At the BEEF-vdW level, a Si dopant on a Ga site (SiGa) (9-fold site) in cubic Gd<sub>4</sub>PdGa<sub>12</sub> [#229] (1 in 24) shows a density of states within about 0.4 eV of the Fermi level of 0.424 states/eV per atom and a largest spin moment on one atom of 6.745 μB.
At the vdW-DF3-opt1 level, a neutral vacancy on the Ba sublattice (VBa) in hexagonal BaAg<sub>2</sub>Sn<sub>3</sub> [#191] (36-atom cell) shows a density of states within about 0.4 eV of the Fermi level of 0.378 states/eV per atom.
According to PBEsol, RhPt2Cu4Ni [I4/mmm] has a density of states within about 0.4 eV of the Fermi level of 1.383 states/eV per atom, a highest zone-centre vibration of the computed cell of 270.9 cm⁻¹ and an energy of mixing from RhPt2Cu5 and RhPt2Ni5 in the I4/mmm structure of 43.73 meV/atom.
At the r²SCAN+D3(BJ) level, SnZrNb2S8 [P2/m] shows a density of states within about 0.4 eV of the Fermi level of 0.424 states/eV per atom.
At the PBEsol level, neutral antisite In on the As sublattice (InAs) in B1 indium arsenide (32-atom cell) shows a density of states within about 0.4 eV of the Fermi level of 0.459 states/eV per atom.
According to HSE06, a neutral vacancy on the Hf sublattice (VHf) (next to 3 P) in trigonal Hf<sub>4</sub>Bi<sub>2</sub>AsP [#164] (32-atom cell) has a density of states within about 0.4 eV of the Fermi level of 0.362 states/eV per atom.
At the rev-vdW-DF2 level, a neutral vacancy on the Ag sublattice (VAg) (next to 9 Ag and 3 Cu) in rhombohedral Ag<sub>4</sub>Cu<sub>3</sub> [#166] (28-atom cell) shows a density of states within about 0.4 eV of the Fermi level of 0.284 states/eV per atom.
At the PBEsol level, a Sc dopant on a Zr site (ScZr) in monoclinic ZrNi<sub>2</sub>Al<sub>5</sub> [#12] (1 in 4) shows a density of states within about 0.4 eV of the Fermi level of 0.329 states/eV per atom.
At the LDA level, C substituting for N (next to 6 Nb) in Nb3MoN4 [P-6m2] (25% C) shows a density of states within about 0.4 eV of the Fermi level of 0.322 states/eV per atom.
According to PBEsol, monoclinic NbW<sub>3</sub>CoNi<sub>3</sub>Ge<sub>4</sub> [#6] has a density of states within about 0.4 eV of the Fermi level of 0.567 states/eV per atom and an energy of mixing from NbW3Ni4Ge4 and NbW3Co4Ge4 in the Pm structure of 6.320 meV/atom.
According to mBEEF, SnGeTe2 [Cmcm] has a density of states within about 0.4 eV of the Fermi level of 0.261 states/eV per atom.
At the revTPSS level, a neutral vacancy on the Ge sublattice (VGe) (site 5 of 5) in orthorhombic SnGe<sub>11</sub> [#21] (24-atom cell) shows a density of states within about 0.4 eV of the Fermi level of 0.223 states/eV per atom.
According to rVV10, a neutral H interstitial in CoSe [P-3m1] (36-atom cell) has a density of states within about 0.4 eV of the Fermi level of 1.032 states/eV per atom.
At the HSE06 level, orthorhombic Cu<sub>3</sub>BiS<sub>4</sub> [#31] shows a density of states within about 0.4 eV of the Fermi level of 0.485 states/eV per atom.
At the PBEsol level, a neutral vacancy on the Cu sublattice (VCu) (site 3 of 3) in monoclinic Cu<sub>3</sub>Zn [#12] (32-atom cell) shows a density of states within about 0.4 eV of the Fermi level of 0.279 states/eV per atom.
According to r²SCAN+D3(BJ), orthorhombic ScSe<sub>5</sub> [#63] (remark: doubtful) has a density of states within about 0.4 eV of the Fermi level of 0.359 states/eV per atom.
According to HSE06, a Sn dopant on a Co site (SnCo) in PtCoO<sub>2</sub> delafossite (1 in 7) (remark: doubtful: the average over energy may be far from the value at the Fermi level itself, and can even change the other way) has a density of states within about 0.4 eV of the Fermi level of 0.218 states/eV per atom.
At the BEEF-vdW level, trigonal Nb<sub>2</sub>Mo<sub>2</sub>S<sub>3</sub>Se<sub>5</sub> [#156] shows a density of states within about 0.4 eV of the Fermi level of 0.438 states/eV per atom.
At the r2SCAN level, tetragonal TaMo<sub>3</sub>Ru<sub>10</sub>Co<sub>2</sub> [#139] shows a density of states within about 0.4 eV of the Fermi level of 0.957 states/eV per atom and an energy of mixing from Ta2Ru5Co and Mo2Ru5Co in the P4/mmm structure of -4.711 meV/atom.
At the r2SCAN level, a neutral vacancy on the Si sublattice (VSi) (site 2 of 2) in tetragonal SrLaRu<sub>2</sub>Si<sub>2</sub> [#99] (24-atom cell) shows a density of states within about 0.4 eV of the Fermi level of 0.558 states/eV per atom.
According to r²SCAN+SOC, a Pb dopant on a Sr site (PbSr) in cubic Sr<sub>6</sub>TaO<sub>8</sub> [#225] (1 in 12) has a density of states within about 0.4 eV of the Fermi level of 0.041 states/eV per atom.
At the BLYP level, an Ag dopant on an Au site (AgAu) (5-fold site) in tetragonal Ba<sub>2</sub>Au<sub>3</sub>Zn<sub>4</sub>Ge [#115] (16.7% Ag) shows a density of states within about 0.4 eV of the Fermi level of 0.452 states/eV per atom.
According to N12, a Lu dopant on a Pt site (LuPt) (site 2 of 3) in tetragonal Pt<sub>3</sub>Al [#127] (1 in 24) has a density of states within about 0.4 eV of the Fermi level of 0.451 states/eV per atom.
According to HSEsol, L12 Pt<sub>3</sub>Sn [#221] has a density of states within about 0.4 eV of the Fermi level of 0.237 states/eV per atom.
According to rev-vdW-DF2, Tl substituting for Al (site 2 of 3) in La2PtCu3Al4 [P-4m2] (1 in 16) has a density of states within about 0.4 eV of the Fermi level of 0.641 states/eV per atom.
According to r2SCAN, N substituting for O (next to 1 Ti and 2 W) in HfWTi2O8 [P-4m2] (12.5% N) has a density of states within about 0.4 eV of the Fermi level of 0.387 states/eV per atom.
According to optB88-vdW, a Mo dopant on a W site (MoW) in tetragonal Co<sub>2</sub>WSi<sub>2</sub> [#139] (1 in 5) has a density of states within about 0.4 eV of the Fermi level of 0.718 states/eV per atom.
At the r2SCAN level, a neutral Ar interstitial in Hf12TiAl3 [P4/mmm] (32-atom cell) shows a density of states within about 0.4 eV of the Fermi level of 0.885 states/eV per atom.
At the HSE06 level, a N dopant on an O site (NO) (next to 2 Sc and 1 W) in orthorhombic Sc<sub>2</sub>WBiO<sub>8</sub> [#65] (1 in 16) shows a density of states within about 0.4 eV of the Fermi level of 0.074 states/eV per atom.
According to optB86b-vdW+SOC, a neutral Mn vacancy in MnIr3Al2 [P4/mmm] (24-atom cell) has a density of states within about 0.4 eV of the Fermi level of 0.462 states/eV per atom, a net spin moment of the cell of 3.293 μB, a largest spin moment on one atom of 3.269 μB and a largest orbital moment on one atom, in size of 0.088 μB.
According to r²SCAN+D3(BJ)-ATM, In substituting for Pd in VPd3 [P63/mmc] (1 in 18) has a density of states within about 0.4 eV of the Fermi level of 0.768 states/eV per atom, a spin polarisation near the Fermi level of 56.89 %, a net spin moment of the cell of 10.41 μB and a largest spin moment on one atom of 1.815 μB.
At the r2SCAN level, VPdNi4 [F-43m] (remark: doubtful: the average over energy may be far from the value at the Fermi level itself, and can even change the other way) shows a density of states within about 0.4 eV of the Fermi level of 0.950 states/eV per atom.